Computed values

Calculations on the band of the antisymmetric deformation of CH3 bonded to Si (4 modes per cell) at the reacting site before the step O-H* + O-SiMe2(NMe2)* → (O)2SiMe2* + HNMe2 (earlier: SiMe2(NMe2)2 binds at O-H and loses NMe2 as HNMe2) on a-SiO<sub>2</sub> (4.1 OH/nm²) (1.5 nm² cell) with r2SCAN+rVV10 (remark: such values missed their lab check in r2SCAN+rVV10; one small patch, and a learned potential made the glass) yield an ω<sub>harm</sub> (lowest mode of the band) of 1433 1/cm and a maximum harmonic wavenumber among the band's modes of 1451 1/cm.
Calculations on the band of the Si-H stretch of SiH bonded to three Si (2 modes per cell) at the reacting site after the step SiH3CH3(g) → SiH2CH3* + H* (at two bonded surface atoms (bare Si and bare Si)) on otherwise H-saturated Si(110) surface (1.3 nm² cell) with r2SCAN+rVV10 (remark: the product may have lower forms) yield an ω<sub>harm</sub> (lowest mode of the band) of 2135 1/cm and a maximum harmonic wavenumber among the band's modes of 2145 1/cm.